DFT results

compound & space group & case & theory & remark & result \\
\hline
BiSbSeTe2 & P2/m & - & r2SCAN+rVV10 & doubtful: it includes the strain energy of another functional's geometry & heat of formation -0.27 eV per atom \\
SrIrIn2Ga2 & Pmma & - & DFT-HSE06 & - & N(E) within ~0.4 eV of E_F 0.239 states/eV per atom \\
Ru2CoAl3 & P4/mmm & (101) surface, 5.6 Å film & SevenNet-l3i5 (machine-learned potential) & - & surface energy γ 2.41 J/m² \\
MnIr2Al3 (110) & P4/mmm & 8.3 Å slab & HSE12 & - & computed bandgap energy 0.00 eV \\
Al7P4Sb3 & R3 & neutral V_Sb defect, periodic cell with 42 atoms & LAK & - & computed HOMO-LUMO energy gap ΔE_HL 0.609 eV \\
PdAsS & P213 & (001) surface, 8.9 Å film & r2SCAN+SOC & doubtful: it includes the strain energy of another functional's geometry & surface energy γ 0.52 J/m² \\
InAl5N5As & P3m1 & Si substituting for N (site 1 of 5), 1 in 15 & DFT-HSE06 & - & N(E) within ~0.4 eV of E_F 0.050 states/eV per atom \\
Pt3TaTeSe7 & Pm & nanosheet, layer number N = 1 & DFT (LDA) & doubtful & work function 4.84 eV \\
ZrCl2I2 & P2/c & neutral Cu interstitial, 30-atom cell & HSE06+D3(BJ) & doubtful & computed max. energy gap near E_F 2.091 eV; net spin magnetic moment per cell 1 μ_B \\
HfSeTe & P21/m & - & r2SCAN+D3(BJ) & - & volume 28.5 A^3/atom \\
Al2SiTe (110) & I-42d & 10.5 Å slab & mBEEF & - & ionization energy 5.37 eV \\
Fe3Ga & - & film, in (10-10) orientation,, approx. thickness 13 Å, Co instead of the outermost Fe & BEEF-vdW & - & N(E) within ~0.2 eV of E_F 0.678 states/eV per atom; near-E_F spin polarization -38.63 %; largest on-site spin moment 2.322 μ_B \\
Nb8Ir (001) & Fmmm & 13.7 Å slab & HSEsol & - & computed bandgap energy 0.00 eV \\
HgZnS2 & - & (100) film, about 10 Å thick (on the ordered crystal's own axes), with Se for the outermost S & DFT-PBEsol & - & ionization energy 5.65 eV \\
MgZr4Cu & P4/mmm & Al_Mg defect, 1 out of 4 & BLYP & - & N(E) within ~0.4 eV of E_F 0.917 states/eV per atom \\
TaNb3C2 (100) & Pmn21 & 7.7 Å slab & DFT-PBEsol & - & work function 3.52 eV \\